r2SCAN on HSE06 geometries run on monoclinic ZrO2 (space group P2_1/c), Ir dopant on a Zr site, charge +1, spin 1, about C1 symmetry, nucleus: Ir with 6 O at 1.85 to 2.05 Å, part of the defect and with the most spin (remark: the ground state is unsure) finished: spin-up minus spin-down electron count in the atom's Voronoi cell = 1.183 electrons
r2SCAN on HSE06 geometries run on Si-I, pair made of substitutional Ga and the Ni interstitial, charge 0, spin 1/2, about Cs symmetry, nucleus: Si with 4 Si at 2.34 to 2.36 Å, 4.51 Å from the atom with the most spin, mean of 2 alike finished: spin-up minus spin-down electron count in the atom's Voronoi cell = 0.022 electrons
PBEsol on HSE06 geometries run on 4H-SiC (space group P6_3mc), pair made of a Be dopant on a Si site and the O interstitial, 4H polytype, charge -1, spin 1/2, on the quasi-cubic site of Si, about Cs symmetry, nucleus: Si with 4 C at 1.81 to 1.88 Å, 1.81 Å from the atom with the most spin, mean of 2 alike finished: spin-up minus spin-down electron count in the atom's Voronoi cell = 0.013 electrons
HSE06 run on monoclinic HfO2 (space group P2_1/c), pair made of a Ti dopant on a Hf site and the N interstitial, charge 0, spin 1/2, about C1 symmetry, nucleus: Hf with 6 O at 2.03 to 2.25 Å and 1 N at 2.24 Å, 2.24 Å from the atom with the most spin (remark: this charge is never the stable one) finished: spin-up minus spin-down electron count in the atom's Voronoi cell = 0.006 electrons, N_p↑ − N_p↓ in the atom's PAW sphere = 0.001 electrons, d-orbital spin population in the atom's PAW sphere = 0.001 electrons